Computed values

## cubic Sc2O3 [Ia-3], vacancy of O next to interstitial H, charge -1
DFT-r2SCAN results
remark: such values missed their lab check
initial-state O 1s core-level shift ΔE_B with respect to the perfect crystal for the atom at 2.5 Å from the defect centre: -0.21 eV
oxygen 1s initial-state core-level shift (CLS) in binding energy with respect to the pristine crystal, for the one atom with the lower value among 2 inequivalent types 2.7 Å from the center of the defect: -0.24 eV
initial-state O 1s core-level binding energy shift relative to the pristine crystal for an atom 2.7 Å from the defect center (higher value of 2 inequivalent site types at that distance): -0.12 eV
initial-state O 1s core-level shift ΔE_B with respect to the perfect crystal for the atom at 2.8 Å from the defect centre: -0.17 eV
initial-state chemical shift of the O 1s binding energy with respect to the defect-free host, averaged over 2 atoms located 2.9 Å from the center of the defect: -0.39 eV
initial-state O 1s core-level shift ΔE_B with respect to the perfect crystal for the atom at 3.0 Å from the defect centre: -0.18 eV